Calculated properties

| formula | space group | system | measured | functional | remark | result |
|---|---|---|---|---|---|---|
| first transition state in the aqueous cleavage of the Si-N bond of Si(OSi(OH)3)(OH)2-NHSiH3 (a cluster model of nitride with silica on it) by HO2⁻ (keeping its O-O bond) | - | 3 further explicit waters, etchant at 1 mol/L, associative path; at this point: Si-O forms | - | B3LYP-D4/C-PCM | - | length of the Si–N bond to the leaving group 1.714 Å; magnitude of the imaginary vibrational frequency 92 1/cm; Si-O distance (forming bond) 2.493 Å; attack angle relative to the bond to the leaving group 81 degrees |
| Ta5N6 | #193 | W atom occupying a Ta lattice site, most favorable crystallographically distinct site | - | r2SCAN | - | QTAIM atomic charge q(W) 1.58 e; W site moment, m(W) 0 μB; relaxation volume 0.3 Å3; shortest W-N interatomic distance 2.18 Å; shortest W-Ta interatomic distance 2.77 Å |
| Al3Sc | Pm-3m | L12 structure, in tension along [211], other stresses relaxed | - | r2SCAN | - | strain energy at 15% tensile strain 140.2 meV per atom |
| cubic scandium sesquioxide | - | Ru atom occupying a Sc lattice site, 8a site, CN = 6 (O), d_avg = 2.12 Å | - | HSE06 | - | emission FWHM at room temperature for electron capture in charge state +1 0.67 eV |
| amorphous In-Ga-O with In:Ga = 1:5 | - | Ga atom (bonded to 5 O; 3.95 Å from the defect) (the higher in shift of 2 such) at an O vacancy holding one H (charge -1; as H on metal; the missing O was bonded to 3 Ga; nearest metals Ga at 1.8 Å, Ga at 1.8 Å, Ga at 2.6 Å, Ga at 3.4 Å and Ga at 3.5 Å) | - | r2SCAN | not checked against measurements; a learned potential made the glass; metals trap two of the electrons, and in HSE06 such forms are almost never as stable as charge +1; includes a lasting rearrangement of the glass; without the cell's charged background, about 0.2 eV higher per unit of positive charge; with the core hole its sign may differ | initial-state Ga 1s core-level binding energy shift relative to the Ga average in the defect-free film 0.59 eV; initial-state Ga 1s core-level shift (CLS) from the same atom's binding energy in the pristine structure 0.18 eV |
| bare (0001)-oriented cobalt surface | - | surface Co atom (bonded to 9 Co, and to C and O of the adsorbate; level with the adsorbate-free surface's top heavy atom; one of 3 alike) beside the adsorbed product of the step CCTBA → CO* + C11H10Co2O5* (CCTBA dissociates at its Co-C bond), surface coverage 1.19 nm⁻² | - | PBEsol ΔSCF on r2SCAN+rVV10 geometries | its lab check passed, but had no case like this; its calibration, in a metal, may not carry over; the product may have lower forms; about the mean of a spin-split line | Co 2p3/2 core-level binding energy relative to EF (calibrated against one experimental peak) 778.22 eV |
| gas-phase silylation Ru(CH2CHCH2)2(cod) + SiH4 → Ru(CH2CHCH2)(SiH3)(cod) + CH3CHCH2 | - | cod: 1,5-cyclooctadiene | - | transition-state theory with Eckart tunneling on PW6B95-D3(BJ)//ωB97X-D3(BJ) | not checked against measurements; part of the path wasn't followed, so the barrier may be higher | log10(k∞/cm³ molecule⁻¹ s⁻¹) at 100 °C -23.7; log10(k∞/cm³ molecule⁻¹ s⁻¹) at 200 °C -21.4; log10(k∞/cm³ molecule⁻¹ s⁻¹) at 300 °C -19.8; log10(k∞/cm³ molecule⁻¹ s⁻¹) at 400 °C -18.7 |
| ZrN (zirconium(III) nitride) | #225 | at a fixed hydrostatic pressure of −2 GPa | ZrN (fcc, Fm-3m) at ambient pressure: a = 4.577 Å | RPBE | - | unit cell dimension a 4.632 Å |
| ordered Hf0.5Zr0.5O2 | #7 | defect pair of a W atom occupying a Hf lattice site and a N atom occupying an O lattice site, polar orthorhombic phase, Hf and Zr in alternate (001) planes, charge -1, spin 1, on the O site with 2 Hf and 2 Zr at a mean 2.19 Å, about C1 symmetry, nucleus: Zr with 7 O at 2.04 to 2.25 Å, 3.44 Å from the atom with the most spin | - | r2SCAN on HSE06 geometries | hardly checked against measurements for such a metal; the isotropic part is numerically unsure by about 3 MHz; the isotropic part lacks core polarization; in a test radical the isotropic part was over 25% off the all-electron value | a_iso(⁹¹Zr) -5.32 MHz |
| CoSi2(111) with Si–Co–Si trilayer termination and 12.8 Br atoms nm⁻² adsorbed on the initially clean surface | - | 1.10 nm² slab cell | - | r2SCAN+rVV10 | a rebuilt layer, which a real surface needn't reach | pre-modification mean Bader charge of surface Co that becomes bonded to 1 added Br -1.02 e; mean net atomic charge (Bader) after modification, surface Co with 1 added Br neighbors -0.54 e; average backbond length to Si before the modification for surface Co bound to 1 of the added Br (intact backbonds only) 2.291 Å; average backbond length to Si after the modification for surface Co bound to 1 of the added Br (intact backbonds only) 2.330 Å |
| t-ZrO2 (001) slab in vacuum (P42/nmc, 2 cation layers) | - | reference cell for hkl: 3.6 × 3.6 × 5.2 Å, adsorbate loading per face: 2 H2O per 26 Å² | - | one-shot HSE06 on r2SCAN+rVV10 orbitals and geometries | not checked against measurements; it may have no barrier to the lower form; sensitive to the arrangement of H; only metastable; the k-mesh can miss a band edge | electron affinity Eea of the termination with the higher vacuum energy, using the bulk conduction band edge 1.05 eV; electron affinity (EA) based on the bulk conduction band edge, on the side where the vacuum level is lower 0.43 eV |
| GaN | P63mc | recoiling Ga atom, wurtzite structure, bonded to 4 N, 192-atom cell at 0 K, kicked along [-0.73 1 -0.27 -0.28], 43° from pointing at a bonded neighbour, on a line that passes 1.0 Å from the N atom 3.6 Å ahead, one trajectory after a recoil of 61.6 eV | - | r2SCAN molecular dynamics | - | excess potential energy over the defect-free crystal at t = 58.05 fs 37.07 eV; excess potential energy over the defect-free crystal at t = 85.77 fs 42.35 eV |
| InGaZnO4 (R3m) with Si on 4% of the Zn sites (4.9×10²⁰ cm⁻³) | - | crystal with Ga and Zn in separate layers, periodic array of neutral dopants, at the undoped r2SCAN lattice, site symmetry m, no spin-orbit coupling | - | r2SCAN | not checked against measurements | Fermi velocity relative to that of the undoped band, corrected for supercell zone folding 0.99; spectral weight of the unfolded band at the Fermi surface 96 %; site-projected band weight on Si (Fermi surface) 0.1 %; percentage contribution of the replaced atom to the undoped band at the Fermi level 0.3 % |
| amorphous SiO2 with 4.1 OH per nm² | - | reaction O-H* + O-GeCl3* → (O)2GeCl2* + HCl (later ligand exchange; following O-H* + GeCl4 → O-GeCl3* + HCl; the grafted Ge is bonded to one O of the surface), 1.45 nm² cell | - | rev-vdW-DF2//r2SCAN+rVV10 | r2SCAN+rVV10 missed its lab check on barriers; a higher saddle may lie on the way; one patch of a glass that a learned potential made | activation energy barrier (Ea) 1.20 eV; activation energy of the reverse reaction starting from the adsorbed products 0.75 eV |
| ZrCpCl3 adsorbed on Al-terminated D023-ZrAl3(110) | - | - | - | optB88-vdW//rev-vdW-DF2 | the same calculation in rev-vdW-DF2 missed its lab check | surface binding energy of the adsorbate, Eb (negative if bound) -1.66 eV; formation energy relative to Zr(s), CH4(g), HCl(g) and H2(g) -1.53 eV |
| MoC (molybdenum monocarbide) | #187 | Cd interstitial | - | RPBE on r2SCAN geometries | not checked against measurements; it pushes an atom of C off its site | dissolution energy of Cd, referenced to bulk Cd 12.02 eV |
| amorphous In-Ga oxide (In:Ga = 2:1) | - | O atom (neighbours In at 2.06 Å (which has 5 O), In at 2.15 Å (6 O), In at 2.20 Å (6 O), In at 2.36 Å (6 O)), defect-free, quenched sample 3 | - | r2SCAN ΔSCF | not checked against measurements; a learned potential made the glass | oxygen 1s core-level binding energy minus its mean value in the film without defects 0.28 eV |
| HF2⁻-mediated Si–N bond breaking in the Si(NHSiH3)F2-NHSiH3 cluster model of silicon nitride in water | - | 1 M etchant, 3 more waters treated explicitly, associative channel | - | ωB97M-V/SMD//B3LYP-D4 | this method missed its lab check | electronic energy of TS3 (Si–O bond formation) relative to separated reactants -56.5 kJ/mol; electronic energy of the adduct formed as the fourth intermediate, taking the reactants at infinite separation as zero -80.9 kJ/mol; electronic energy of the fourth transition state relative to the separated reactants (Si-N breaks and H transfer) -62.6 kJ/mol |
| Re_2 cluster on the clean Ta-terminated θ-TaN(0001) surface | - | most stable structure located, not reacted with the substrate | - | PBEsol | the same calculation in r2SCAN+rVV10 missed its lab check | energy gain per atom on clustering of isolated adatoms (positive if clustering is favourable) -0.03 eV; adatom detachment energy (one atom, final state an isolated adatom) -0.06 eV; energy per atom relative to the bulk metal 1.19 eV; average binding energy per atom of the supported cluster, free-atom reference (positive = bound) 7.59 eV |
| the reaction SiH(CH3)3* → SiH(CH3)2* + CH3* on Mo(110) precovered with 8.0 Cl per nm² | - | 1.12 nm² cell | - | harmonic transition-state theory on rev-vdW-DF2 | this method missed its lab check on clean surfaces' barriers; the barrier may be too high, as the path starts above the reactants' lowest state; the layer rearranges into a higher form than its reference, and a lower one may exist; may be too fast, as any rise to the separated fragments isn't counted | log₁₀ of the forward rate constant kf (s⁻¹) at 200 °C -14.6; log₁₀ of the forward rate constant kf (s⁻¹) at 300 °C -10.3; log₁₀ of the forward rate constant kf (s⁻¹) at 400 °C -7.2; log₁₀ of the reaction probability per gas-surface collision at 300 °C, without blocking by the layer -23.3 |
| Ni | Fm-3m | free-standing 0.2 nm thick (111) film, 1 atomic layer | - | PBEsol | this method missed its lab check on elements' work functions | Φ 5.53 eV |
| dissociation of Rh(cyclo[CCHCHCHCH])(C2H4)2* into Rh(C2H4)2* and cyclo[CCHCHCHCH]* on Al/Rh-terminated RhAl(110) | - | - | - | harmonic transition-state theory on optB88-vdW//rev-vdW-DF2 | the same calculation in rev-vdW-DF2 missed its lab check on barriers; an adsorbate's ring lies on the surface, and has nearly left its metal | log₁₀ of the forward rate constant kf (s⁻¹) at 200 °C 8.7; log₁₀ of the forward rate constant kf (s⁻¹) at 300 °C 9.5; log₁₀ of the forward rate constant kf (s⁻¹) at 400 °C 10.0 |
| F adsorbed on clean Ag(100), coverage 24.1 nm⁻² | - | reaction F(g) → F(surface), 1.33 nm² slab cell | - | RPBE//r2SCAN+rVV10 | r2SCAN+rVV10 missed its lab check; a rebuilt layer, which a real surface needn't reach | mean reaction energy between zero coverage and this coverage -2.92 eV |
| β-Si3N4(0001) with 6.0 NH2 and 6.0 NH per nm² | - | etch step (*N)SiF3 + HCl(g) + NH3(g) → *NH + NH3(g) + SiClF3(g) (HCl breaking the last Si-N back bond, with NH3 as the proton's relay; once the site has reacted with 2 HF), 1.50 nm² cell | - | RPBE//r2SCAN+rVV10 | r2SCAN+rVV10 missed its lab check on barriers; a higher saddle may lie on the way; a proton is already shared or passed in the adsorbed state | ΔE‡ relative to the adsorbed reactants 1.36 eV; overall Ea (max. rise from any state to a later one, incl. desorption) 1.36 eV |
| Si (elemental silicon) | - | defect pair of the Ni interstitial and B at a substitutional site, charge 0, spin 1/2, about Cs symmetry, nucleus: Ni with 1 B at 2.10 Å and 7 Si at 2.44 to 2.77 Å, part of the defect and with the most spin | - | HSE06 | transition-metal guests' couplings missed their lab check; much of the isotropic part may be the PAW potential's error; the orbital term is left out, and may be large | ⁶¹Ni isotropic hyperfine coupling constant a_iso 46.8 MHz |
| HfB2 (hafnium diboride) | #191 | interstitial C (C_i) diffusion, highest-D direction, (001) in-plane, exposed to CH4 and H2 each at 1 bar, Henrian behavior and no compound precipitation assumed | - | r2SCAN+rVV10 + harmonic transition-state theory on rescaled r2SCAN geometries and vibrations | not checked against measurements | common logarithm of the permeability coefficient in atoms per metre per second at 100 °C -73.7; common logarithm of the permeability coefficient in atoms per metre per second at 400 °C -28.5; common logarithm of the permeability coefficient in atoms per metre per second at 800 °C -7.3 |
| gas-phase silylation Ni(CH2CHCH2)Cp + Si2Cl6 → Ni(SiCl3)Cp + SiCl3CH2CHCH2 | - | - | - | r2SCAN-D4//ωB97X-D3(BJ) | not checked against measurements; a far lower saddle may exist | enthalpy of activation at 298 K (triplet pathway, from separated reactants) 132.9 kJ/mol |
| amorphous In-Zn-O with In:Zn = 1:1 | - | In atom (bonded to 5 O; to 6 O without the defect; 3.53 Å from the defect) at an O vacancy (charge +2; the missing O was bonded to 3 In and 1 Zn; nearest metals In at 2.0 Å, Zn at 2.2 Å, In at 2.4 Å, In at 2.5 Å and In at 3.5 Å) | - | HSE06 on r2SCAN geometries | such values missed their lab check, which had only other elements; a learned potential made the glass; the sign means little, as η is near 1 | ¹¹⁵In C_Q 199 MHz |
| short-circuited RuO2(100)/Pca2_1-Hf0.5Zr0.5O2(001)/RuO2(100) heterostructure with each electrode terminated by its O plane | - | 8 cation planes thick, ordered alloy, rutile RuO2 strained to fit the film, abrupt single-domain model, polarization counted from cubic fluorite, with 1/2 O removed and 1/2 F added for each outermost cation at its top interface, polarized away from the top interface, at the interface that the polarization points away from | - | r2SCAN+rVV10 | not checked against measurements; the film reconstructed here | areal density of contacts between oxygen in the film and ruthenium in the electrode 3.8 per nm²; closest O(film)···Ru(electrode) contact 1.98 Å; interatomic distance averaged over O(film)···Ru(electrode) contacts 1.99 Å; areal density of contacts between fluorine in the film and ruthenium in the electrode 3.8 per nm²; closest F(film)···Ru(electrode) contact 2.03 Å; interatomic distance averaged over F(film)···Ru(electrode) contacts 2.07 Å |
| Al7BN8 | #8 | Re atom occupying a B lattice site, alloy with ordered site occupancies | - | r2SCAN with HSE06 band edges | - | lowest stable charge state -2 e |
| the reaction CHNH2* → NH2* + CH* on Si/Ti-terminated Ti5Si3(0001) | - | - | - | RPBE//rev-vdW-DF2 | not checked against measurements; the program warned about an electronic state | ΔrE for separately adsorbed species -0.95 eV |
| La_i in amorphous Cu50Zr50 | - | initial guess: largest voids, structure relaxed, mean across sites | - | PBEsol on r2SCAN geometries | not checked against measurements; a learned potential made the glass | dissolution energy relative to bulk La 1.21 eV; E_sol at the saddle point of the easiest hop, referenced to bulk La 2.67 eV |